Calculated properties

We ran PET-OMat-S (machine-learned potential) on ordered GeS1.5Se0.5 (space group P3m1, trigonal) (remark: doubtful: it includes the strain energy of another functional's geometry) and found that its formation energy is -0.16 eV/atom.
We ran SevenNet-0+D3(BJ) (machine-learned potential) on As1 Sb1 Se2 Te1 (space group R3m, rhombohedral) and found that its formation energy is -0.14 eV/atom.
We ran GGA-PBEsol on Ir6PtNi (space group P-6m2) and found that its volumetric mass density is 21.04 g cm⁻³, its mean nearest-neighbour (NN) spacing is 2.675 Å, its unit-cell edge length a is 5.411 Å, its unit-cell edge length c is 4.380 Å and its mean distance between the iridium site and the 12 closest atoms is 2.699 Å.
When HfMoO5 (space group Pm) is calculated with PET-MAD-S 1.6+D3(BJ) (machine-learned potential), the mean atomic volume is 13.3 Å3/atom.